Within rev-vdW-DF2, an ordered monolayer of the amine C18H39N (R-NH2 → RNH2*, R = octadecyl) on adsorbate-free Ru(0001) surface (areal density 5.29 nm⁻², 1-molecule supercell) (remark: this kind of calculation missed its lab check) is found to have a ML thickness (top atom of uncoated substrate to top atom of film, leaving out H) of 25.1 Å.
Within rev-vdW-DF2, an ordered monolayer of the carboxylic acid C3H6O2 (R-COOH → RCOO* + ½ H2, R = ethyl) on adsorbate-free Ag(111) surface (areal density 4.63 nm⁻², 1-molecule supercell) (remark: this kind of calculation missed its lab check) is found to have a ML thickness (top atom of uncoated substrate to top atom of film, leaving out H) of 4.2 Å.
Within rev-vdW-DF2, an ordered monolayer of the thiol C7H8S (R-SH → RS* + ½ H2, R = benzyl) on adsorbate-free Ir(111) surface (areal density 5.24 nm⁻², 2-molecule supercell) (remark: this kind of calculation missed its lab check) is found to have a ML thickness (top atom of uncoated substrate to top atom of film, leaving out H) of 7.3 Å.
Within rev-vdW-DF2, an ordered monolayer of the phosphonic acid C8H19O3P (R-PO(OH)2 → RPO3* + H2, R = octyl) on adsorbate-free Ta(110) surface (areal density 4.35 nm⁻², 1-molecule supercell) (remark: this kind of calculation missed its lab check) is found to have a ML thickness (top atom of uncoated substrate to top atom of film, leaving out H) of 11.3 Å.
Within rev-vdW-DF2, an ordered monolayer of the phosphonic acid C7H9O3P (R-PO(OH)2 → RPO3H* + H*, R = benzyl, H* on a surface anion) on bare rutile SnO2(110) (2.33 molecules per nm², 1 per cell) (remark: this kind of calculation missed its lab check; sensitive to the slab's thickness; protons moved, so the layer isn't quite the equation's product) is found to have a ML thickness (top atom of uncoated substrate to top atom of film, leaving out H) of 5.0 Å.
An ordered monolayer of the thiol C6HF5S (R-SH → RS* + H*, R = pentafluorophenyl, H* on a surface anion) on clean GaN(10-10) (areal density 3.04 nm⁻², 1-molecule supercell) was studied in rev-vdW-DF2 (remark: this kind of calculation missed its lab check), where its ML thickness (top atom of uncoated substrate to top atom of film, leaving out H) equals 5.7 Å.
An ordered monolayer of the thiol C12H26S (R-SH → RS* + ½ H2, R = dodecyl) on adsorbate-free Ti(0001) surface (areal density 5.39 nm⁻², 2-molecule supercell) was studied in rev-vdW-DF2 (remark: this kind of calculation missed its lab check; r2SCAN+rVV10's magnetism here may be an artefact; without spin, though the layer may be magnetic), where its ML thickness (top atom of uncoated substrate to top atom of film, leaving out H) equals 15.4 Å.
Within rev-vdW-DF2, an ordered monolayer of the amine C4H11N (R-NH2 → RNH2*, R = butyl) on bare CoSi2(111), ending in a Si-Co-Si trilayer (areal density 4.1 nm⁻², 2-molecule supercell) (remark: this kind of calculation missed its lab check; not every molecule is bonded to the surface) is found to have a ML thickness (top atom of uncoated substrate to top atom of film, leaving out H) of 6.6 Å.